Simulation summary

## Al2 As2 In3 P3 (space group R3m, #160), at 3 GPa
PET-MAD-S 1.6 (machine-learned potential) results
average volume per atom: 23.6 Å^3/atom